Compound & Space group & Functional & Remark & Result \\
\hline
KVAs & P4/nmm & r2SCAN+rVV10 & the magnetic order is undecided & maximum local magnetic moment 2.49 μ_B; saturation magnetic polarisation J$_{s}$ 0.48 T; abs((N_↑ − N_↓)/(N_↑ + N_↓)) at E$_{F}$ 100 %; ferromagnetic stabilization energy relative to the lowest competing magnetic order 1 meV per magnetic atom \\
potassium lithium vanadium oxide K$_{2}$LiVO$_{4}$ & C2 & GGA-PBE & - & D$_{calc}$ 1.86 g/cc; ΔE vs. competing phases 53 meV per atom; cohesive energy 4.87 eV per atom \\
intermetallic ZrIrBe & Pnma & r²SCAN & - & magnetization M 0.00 μ_B/atom \\
potassium lithium cobalt hydride K$_{2}$LiCoH$_{6}$ & Fm$\bar{3}$m & GGA-PBEsol & - & magnetization M 0.00 μ_B/atom \\